DFT results

With RPBE, we obtain for S at the [1-10]-tilt Σ11 (113) symmetric grain boundary in fcc Ir (areal solute density 1.17 atoms/nm²) (remark: the same calculation in r2SCAN missed its lab check) a strongest-binding-site segregation energy, relative to the most stable site in bulk Ir (negative if bound) of -0.80 eV.